Computed values

Q: What does optB88-vdW//rev-vdW-DF2 give for SiH2N(C(CH3)(NCH(CH3)2))(CH(CH3)2)* dissociation to H* + SiHN(C(CH3)(NCH(CH3)2))(CH(CH3)2)* over the nickel-terminated (100) facet of δ-Ni2Si (lattice constants b < a < c) (remark: the same calculation in rev-vdW-DF2 missed its lab check)?
A: The energy barrier for the surface reaction from the adsorbed initial state is 0.36 eV.

Task: estimate the r²SCAN+rVV10 result for the reaction HfCl4 → HfCl4* (between the inhibitors) at a full inhibitor layer of pivalic acid (bound by tBuCOOH → C5H9O2* + ½ H2; 3.8 per nm²), less one molecule per cell, on clean ruthenium (0001) surface (simulation cell cross-section 1.57 nm²) (remark: not checked against measurements; the inhibitors move aside, over an unknown barrier; the top may be a constrained point on the way into the layer).
Answer: transition-state energy referenced to the reactants at infinite separation -0.06 eV and activation energy E_a referenced to the adsorbed state 0.49 eV